First-principles data

According to ωB97M-V/C-PCM//B3LYP-D4, acid attack by aqueous H3O⁺ on the silicon nitride model cluster Si(NHSiH3)F2-NHSiH3 with hydrolysis of its Si–N bond (3 further explicit waters, etchant at 1 mol/L, associative path) (remark: this method missed its lab check; the change with temperature is unreliable; ωB97M-V's Si-N barriers are far below those from measured etch rates) has a log₁₀(k_TST/s⁻¹) per bond (80 °C, [etchant] = 1 M) of 3.5 and a log₁₀(k_TST/s⁻¹) per bond (160 °C, [etchant] = 1 M) of 3.6. At the RPBE//r2SCAN+rVV10 level, (0001)-oriented α-quartz SiO2 taken from a bare surface of siloxane bridges to a loading of 3.5 adsorbed HF per nm² (1.44 nm² cell) (remark: a rebuilt layer, which a real surface needn't reach) shows a surface-modification-induced change in vacuum level relative to the electrostatic potential at the slab center of -0.32 eV. According to r2SCAN+rVV10, hexafluorobutadiene adsorbed on amorphous InGaZnO4 with 6.9 OH per nm² (coverage 0.86 per nm², intact) (remark: not checked against measurements; electrons probably enter the slab's conduction band, so it's sensitive to the cell and method; a lower structure may have been missed; one small patch, and a learned potential made the glass; the surface is metastable, as it has a lower form; a bond of the surface opens) has an adsorption energy, negative when adsorption is favourable of -1.84 eV. According to HSE06-D3(BJ)//r2SCAN+rVV10 with a ωB97M-V cluster correction, the reaction GeCl2(g) → GeCl2* (addition to dangling bonds; the Ge atom bridges the two sites) at two bonded surface atoms (bare Si and bare Si) on otherwise hydrogen-terminated Si(110) surface (1.25 nm² cell) (remark: not checked against measurements) has an E(product) − E(separated reactants) of -1.26 eV. At the PBEsol on r2SCAN+rVV10 geometries level, an unsupported 5-cation-layer HfO2 (111) slab cleaved from the monoclinic P21/c phase (with 3 HCl taken up on each face per 49 Å² cell) (remark: not checked against measurements; sensitive to the arrangement of H) shows a size of the vacuum-level shift from one face to the other of 0.03 eV. At the r²SCAN level, a Ga atom (bonded to 4 O; to 5 O without the defect; 2.20 Å from the defect) at an O vacancy (charge +2; the missing O was bonded to 4 Ga; nearest metals Ga at 1.9 Å, Ga at 2.1 Å, Ga at 2.2 Å, Ga at 2.4 Å and Ga at 3.6 Å) in amorphous ternary oxide containing gallium and zinc in a mole ratio of 5 to 1 (remark: not checked against measurements; a learned potential made the glass; without the cell's charged background, about 0.2 eV higher per unit of positive charge; with the core hole its sign may differ) shows an initial-state Ga 1s core-level binding energy shift relative to the Ga average in the defect-free film of 0.47 eV and a Ga 1s binding energy shift in the initial-state approximation, relative to the same atom without the defect of 0.28 eV. According to detailed balance with unit sticking on r2SCAN+rVV10//rev-vdW-DF2, Ru(cymene)(chd) adsorbed on Ru(0001) (chd: 1,3-cyclohexadiene, cymene: p-cymene) (remark: the same calculation in rev-vdW-DF2 missed its lab check on binding energies) has a log10 k_des(200 °C) in s⁻¹ of -6.8, a log10 k_des(300 °C) in s⁻¹ of -2.4 and a log10 k_des(400 °C) in s⁻¹ of 0.6. At the PBEsol + Boltzmann transport with a constant mean free path level, ZrCuSiAs (space group P4/nmm) (r2SCAN structure) (remark: not checked against measurements) shows a transverse orbital magnetoresistance Δρ/ρ at Bλ = 100 T nm (averaged over three axes) of 2.4 %, a transverse orbital magnetoresistance Δρ/ρ at Bλ = 1000 T nm (averaged over three axes) of 93 %, a relative resistivity change from orbital motion in a longitudinal magnetic field, averaged over three axes at Bℓ = 100 T nm of 1.4 % and a relative resistivity change from orbital motion in a longitudinal magnetic field, averaged over three axes at Bℓ = 1000 T nm of 48 %. According to r2SCAN+rVV10, the band of the rock of NH2 bonded to Si (one mode per cell) at the reacting site after the step N-H* + SiH3(NiPr2) → N-SiH3* + HNiPr2 on β-Si3N4(0001) with 6.0 NH2 and 6.0 NH per nm² (1.5 nm² cell) (remark: not checked against measurements; the product may have lower forms; less sure, as it couples to atoms that were held) has an IR intensity per cell with the field normal to the surface of 0.0 km/mol. At the RPBE//rev-vdW-DF2 level, the elementary step cyclo[CH(SiCl)CHCHCHCH]* ⟶ cyclo[CH(Si)CHCHCHCH]* + Cl* on the Ni-terminated (100) facet of δ-Ni2Si in the cell setting b < a < c (remark: not checked against measurements) shows a ΔrE for separately adsorbed species of -0.27 eV. At the rev-vdW-DF2 level, subsurface interstitial O under the Si-terminated PtSi(011) surface (axes b < a < c, the most weakly bound atom of an adsorbed layer of 10.1 O atoms/nm² (8 per cell), with the others left on the surface, most stable site up to 2.37 Å deep) (remark: a host atom moved far off its site; metastable, as a structure with a displaced host atom lies over 1 eV lower) shows a magnitude of the largest host-atom displacement from all O in the simulation cell of 1.28 Å and a total host strain energy E_strain from all O atoms in the cell of 4.71 eV. At the transition-state theory on rev-vdW-DF2//r2SCAN+rVV10 level, the reaction Hf(NMe2)4 → Hf(NMe2)3* + NMe2* (Hf(NMe2)4 = tetrakis(dimethylamido)hafnium) at a full inhibitor layer of ethanol (bound by EtOH → C2H5O* + ½ H2; 4.7 per nm²), less one molecule per cell, on bare Cu(111) (1.48 nm² cell, gas at 10 Pa) (remark: not checked against measurements; a product has no bond to the surface, and might desorb; an unconfirmed saddle; includes a rearrangement of the surface; the inhibitors move aside, over an unknown barrier; the product can fall back, so it assumes a further step that takes 1 s; with estimated vibrations) shows a base-10 logarithm of the per-site net rate in s⁻¹ at 150 °C, assuming no competing reactions of -10.8, a base-10 logarithm of the per-site net rate in s⁻¹ at 250 °C, assuming no competing reactions of -10.2 and a base-10 logarithm of the per-site net rate in s⁻¹ at 350 °C, assuming no competing reactions of -11.4.